Simulation summary

* hexagonal Ga<sub>2</sub>S<sub>3</sub>, point defect Ge<sub>Ga</sub> (site 2 of 2), on 1 of 12 sublattice sites: hybrid DFT (HSE06) theoretical gap between the highest occupied and lowest unoccupied levels 0.000 eV
* Ge<sub>2</sub>Si (100) in C2, H-terminated 8.3 Å slab: WC (remark: doubtful: it includes the strain energy of another functional's geometry) surface formation energy with respect to the bulk and H<sub>2</sub> molecules 0.537 J/m2
* FePt2 in P63/mmc, (10-10) surface, 14.9 Å film: hybrid DFT (HSE06) DOS near E<sub>F</sub> (about ±0.2 eV) 0.350 states/eV per atom, spin polarisation of the electronic states near the Fermi level -29.95 %, highest spin magnetic moment among all atomic sites 3.679 μB
* In<sub>6</sub>YLa in P4/mmm: r2SCAN+D3(BJ) DOS near E<sub>F</sub> (about ±0.4 eV) 0.424 states/eV per atom
* ThOHCl in R-3m, neutral point defect Vac<sub>O</sub>, 32-atom supercell, elemental reference states: MACE-MPA-0+D3(BJ) (machine-learned potential) energy of formation 6.8 eV
* Au<sub>4</sub>ScCa<sub>3</sub> in P4/mmm: r2SCAN+SOC DOS near E<sub>F</sub> (about ±0.4 eV) 0.531 states/eV per atom
* TiHf<sub>2</sub>Si<sub>2</sub> in P4/mbm, neutral point defect Vac<sub>Si</sub>, 30-atom supercell, elemental reference states: rev-vdW-DF2 (remark: doubtful: it includes the strain energy of another functional's geometry) energy of formation 3.5 eV
* Ni<sub>6</sub>TiGe in P4/mmm, neutral point defect Vac<sub>Ni</sub> (next to 4 Ge and 8 Ni), 32-atom supercell, elemental reference states: hybrid DFT (HSE06) (remark: doubtful: it includes the strain energy of another functional's geometry) energy of formation 1.2 eV
* Bi2O2ClBr in P4mm, Pb substituting for Bi (site 2 of 2), 1 in 8: LAK (remark: doubtful: it includes the strain energy of another functional's geometry) energy of substitution 1.0 eV
* InIr<sub>2</sub>Zr (100) in I4/mmm, film thickness 4.3 Å: HSE12s+SOC theoretical energy gap 0.0 eV
* ScGeTe3 in P21/m, sheet, 1 layer: DFT-LDA cleavage energy 0.3 J/m2
* MgSc3Ru2 in P4/mmm: DFT (PBEsol) (remark: doubtful) DOS near E<sub>F</sub> (about ±0.2 eV) 0.626 states/eV per atom
* WNb<sub>2</sub>Zr<sub>2</sub>C<sub>5</sub> in Cm, neutral point defect W<sub>Nb</sub> (site 2 of 2), 30-atom supercell: hybrid DFT (HSE06) DOS near E<sub>F</sub> (about ±0.4 eV) 0.240 states/eV per atom
* CaPd2SiP in I4mm, neutral Si-on-Pd antisite, 25-atom cell: DFT (r2SCAN) mean outward relaxation of the nearest neighbours around the defect -0.014 Å, maximum host-atom displacement Δr<sub>max</sub> 0.061 Å
* Sc<sub>2</sub>Te<sub>3</sub> (0001) in R-3c, film thickness 6.6 Å: DFT-LDA valence band maximum below the vacuum level 4.9 eV
* TaRh in P4/nmm, (001) surface, 6.0 Å film: DFT (PBEsol) (remark: doubtful) DOS near E<sub>F</sub> (about ±0.2 eV) 1.364 states/eV per atom